[r2SCAN+rVV10] short-circuited Pt(001)/BaTiO₃(001)/Pt(001) capacitor with a tetragonal P4mm film, 17 cation planes thick, ending in BaO, fcc Pt strained to fit the film, abrupt single-domain model, with Sr in place of all the outermost cations at its top interface, polarized toward the top interface (remark: not checked against measurements): out-of-plane polarisation at the film centre normalised to the bulk value = 98 %